Compound & Symmetry & Theory & Lowest Γ-point optical phonon frequency from a machine-learned potential (negative if imaginary) [cm⁻¹] & Highest Γ-point phonon frequency without LO-TO splitting (machine-learning potential) [cm⁻¹] & Phonon ω$_{min}$ over cell-doubling q (ML potential, < 0 if imaginary) [cm⁻¹] & Largest imaginary phonon frequency from a machine-learning potential (given as negative, 0 if none) [cm⁻¹] & Highest phonon frequency from a machine-learned interatomic potential [cm⁻¹] & Average vibrational frequency calculated with a machine-learned force field [cm⁻¹] \\
\hline
Ba$_3$CoI$_2$O$_3$ & #187 & PET-OMat, harmonic, on a structure that the potential relaxed and DFT didn't & 31 & 437 & 16 & 0 & 450 & 168 \\